Calculations on VBiO5 [C2/c] (-0.75% biaxial strain in the (001) plane) with r2SCAN meta-GGA yield a static εr of 12.7.
With DFT (PBEsol), we obtain for Cu2ScGaS4 [I-4] a static εr of 11.5.
With DFT (PBEsol), we obtain for MgZn2F6 [P-31m] (at 4 GPa) a static εr of 7.0.
With r2SCAN meta-GGA, we obtain for Mg2GeO4 [P-3m1] a static εr of 8.1.
Calculations on Ca4S3Se [P4/mmm] (at 0.5 GPa) with r2SCAN meta-GGA yield a static εr of 10.9.
Calculations on BaSrBi2S5 [Cm] (+2.4% shear strain between [100] and [010]) with DFT (PBEsol) yield a static εr of 38.2.
Calculations on Ba2SrCl6 [P-62m] (sheared by +4.5% between the [1-100] and [0001] axes) with DFT (PBEsol) yield a static εr of 10.4.
Calculations on CaGaInS4 [P4/nbm] with DFT (PBEsol) yield a static εr of 15.9.
Calculations on Cd3Al3Sb2AsSe3 [Cm] with r2SCAN meta-GGA (remark: doubtful) yield a static εr of 10.8.
With DFT (PBEsol), we obtain for Ba2GeSiN4 [I-4] a static εr of 19.9.
Calculations on AgZn2GaTe4 [I-42m] with DFT (PBEsol) (remark: doubtful) yield a static εr of 13.0.
With r2SCAN meta-GGA, we obtain for Ba3MoO6 [C2/m] a static εr of 36.5.
With DFT (PBEsol), we obtain for magnesium cyanamide [R-3m] ((0001) biaxial strain, ε = +1%) a static εr of 8.5.
Calculations on BeCd2S3 [P3m1] with r2SCAN meta-GGA yield a static εr of 9.9.
Calculations on gallium phosphide [P42/mnm] with DFT (PBEsol) (remark: doubtful) yield a static εr of 11.9. Experiment gives GaP (zincblende, F-43m) a static permittivity of 11.1 (298 K).
With r2SCAN meta-GGA, we obtain for Fr2NbOF5 [I4mm] (uniaxial [100] strain of -3%) a static εr of 6.3.
Calculations on CdZn2Te3 [Cc] (biaxially strained by +1.5% in the (001) plane, cell otherwise fixed) with r2SCAN meta-GGA yield a static εr of 11.2.
Calculations on RhAsSe [P213] ((111) biaxial strain, ε = +1.5%) with r2SCAN meta-GGA yield a static εr of 23.0.
Calculations on Sn3GeSe8 [C2] with r2SCAN meta-GGA yield a static εr of 9.7.
With r2SCAN+D3(BJ)-ATM, we obtain for FrGaO2 [I-42d] ((001) biaxial strain, ε = -1.2%) a static εr of 13.2.
Calculations on AgAl3As2Se2 [P-4m2] with DFT (PBEsol) (remark: doubtful) yield a static εr of 10.5.
With r2SCAN meta-GGA, we obtain for YIn2BiSeS3 [Pm] (remark: doubtful) a static εr of 39.0.
Calculations on Cu3AuI4 [P-43m] with DFT (PBEsol) (remark: doubtful) yield a static εr of 9.9.
With DFT (PBEsol), we obtain for CsIrTe2 [P-3m1] (remark: doubtful) a static εr of 14.8.